Computed values

According to rev-vdW-DF2, ordered Sn0.5Si1.5O3 (R3) (R3 configuration, 54% heteroatomic pairs) has a relative energy taking the R3 atomic ordering with 46% unlike-species pairs as zero of -475.6 meV per atom.